First-principles data

Ruthenium substituting for zirconium in Pb2ZrTiO6 (#160) was studied in DFT-HSE06, where its minimum Ru–O interatomic distance in charge state 0 equals 1.87 Å, its displacement of Ru from the lattice site in charge state 0 equals 0.18 Å, its minimum Ru–O interatomic distance in charge state -1 equals 1.99 Å, its displacement of Ru from the lattice site in charge state -1 equals 0.19 Å, its minimum Ru–O interatomic distance in charge state -2 equals 2.09 Å and its displacement of Ru from the lattice site in charge state -2 equals 0.22 Å.